Compound & Symmetry & Functional & Result \\
\hline
Y-Ag-Al compound Y$_2$Ag$_7$Al$_3$ & P2/m & DFT (r2SCAN) & elastic stiffness constant C$_{46}$ 0.1 GPa \\
La$_2$OSe$_2$ & P2$_1$/c & DFT (r2SCAN) & elastic stiffness constant C$_{11}$ 111 GPa; elastic stiffness constant C$_{12}$ 58.0 GPa; elastic stiffness constant C$_{13}$ 42.3 GPa; elastic stiffness constant C$_{22}$ 105 GPa; elastic stiffness constant C$_{23}$ 58.8 GPa; elastic stiffness constant C$_{33}$ 124 GPa \\
hafnium molybdenum boride (HfMoB$_2$) & Amm2 & DFT (r2SCAN) & elastic stiffness constant C$_{11}$ 541 GPa; elastic stiffness constant C$_{12}$ 150 GPa; elastic stiffness constant C$_{13}$ 119 GPa; elastic stiffness constant C$_{22}$ 485 GPa; elastic stiffness constant C$_{23}$ 147 GPa; elastic stiffness constant C$_{33}$ 455 GPa \\
sodium tin antimonide (NaSnSb) & P6$_3$mc & r2SCAN+rVV10 & elastic stiffness constant C$_{11}$ 61.7 GPa; elastic stiffness constant C$_{12}$ 17.3 GPa; elastic stiffness constant C$_{13}$ 17.4 GPa; elastic stiffness constant C$_{33}$ 29.8 GPa; elastic stiffness constant C$_{44}$ 14.7 GPa \\
europium lutetium oxide (EuLu$_2$O$_4$) & Pnma & DFT (r2SCAN) & elastic stiffness constant C$_{11}$ 196 GPa; elastic stiffness constant C$_{12}$ 77.6 GPa; elastic stiffness constant C$_{13}$ 72.7 GPa; elastic stiffness constant C$_{22}$ 301 GPa; elastic stiffness constant C$_{23}$ 94.4 GPa; elastic stiffness constant C$_{33}$ 254 GPa \\
Sc2RhGe & P21/m & DFT (r2SCAN) & elastic stiffness constant C$_{11}$ 196 GPa; elastic stiffness constant C$_{12}$ 80.6 GPa; elastic stiffness constant C$_{13}$ 76.2 GPa; elastic stiffness constant C$_{22}$ 207 GPa; elastic stiffness constant C$_{23}$ 91.7 GPa; elastic stiffness constant C$_{33}$ 99.1 GPa \\
C14H12O2Se & C2/c & r2SCAN+rVV10 & elastic stiffness constant C$_{11}$ 24.5 GPa; elastic stiffness constant C$_{12}$ 15.7 GPa; elastic stiffness constant C$_{13}$ 8.1 GPa; elastic stiffness constant C$_{22}$ 18.9 GPa; elastic stiffness constant C$_{23}$ 4.8 GPa; elastic stiffness constant C$_{33}$ 27.7 GPa \\
manganese cobalt boride (MnCoB$_2$) & P2$_1$/m & DFT (r2SCAN) & elastic stiffness constant C$_{11}$ 496 GPa; elastic stiffness constant C$_{12}$ 158 GPa; elastic stiffness constant C$_{13}$ 148 GPa; elastic stiffness constant C$_{22}$ 495 GPa; elastic stiffness constant C$_{23}$ 206 GPa; elastic stiffness constant C$_{33}$ 368 GPa \\